Computed values

1. Cu2Cd5InS8 (Pm): DFT-r2SCAN (remark: the magnetic order is undecided) maximum atomic magnetic moment μ_max 0.16 μ_B, magnetization 0.02 T, modulus of the electron spin polarization P(E_F) 38 %, E(lowest non-FM order) − E(FM) 2 meV per magnetic atom
2. La3SmNi4 (P3m1): DFT-r2SCAN (remark: 4f moments left out) maximum atomic magnetic moment μ_max 0.15 μ_B, magnetization 0.00 T, modulus of the electron spin polarization P(E_F) 2 %, E(lowest non-FM order) − E(FM) 4 meV per magnetic atom
3. Mn4Rh3Te4 (P-43m): DFT-r2SCAN maximum atomic magnetic moment μ_max 4.15 μ_B, magnetization 0.89 T, modulus of the electron spin polarization P(E_F) 79 %, E(lowest non-FM order) − E(FM) 64 meV per magnetic atom
4. Ni7Pt25 (R-3m): DFT-r2SCAN (remark: the magnetic order is undecided) maximum atomic magnetic moment μ_max 1.18 μ_B, magnetization 0.32 T, modulus of the electron spin polarization P(E_F) 15 %, E(lowest non-FM order) − E(FM) -1 meV per magnetic atom